Calculated properties

crystal; symmetry; system; method; result
tetragonal ZnSnO2; I4mm, no. 107; -; GW (G0W0@PBE); computed smallest direct gap 2.063 eV
monoclinic In2AlP2As; Cm, no. 8; -; GGA-PBEsol; "hole mass (harmonic mean over directions) 0.167 m_e; shear modulus (Hill average) 34.28 GPa; Young's modulus (Hill average) 88.20 GPa; Poisson's ratio (Hill average) 0.286; Vickers hardness (empirical estimate) 5.176 GPa"
rhombohedral W3Mo3Co7; R3m, no. 160; ε_[0001] = +3%, uniaxial; GGA-PBEsol; volume 12.5 Å³/atom
trigonal Co5Pt2Cu; P3m1, no. 156; +1% equibiaxial strain in (0001); GGA-PBEsol; "density of states within about 0.2 eV of the Fermi level 0.911 states/eV per atom; spin polarisation near the Fermi level -62.09 %; largest spin moment on one atom 1.861 μB; mean in-plane stress, positive in tension 4.532 GPa"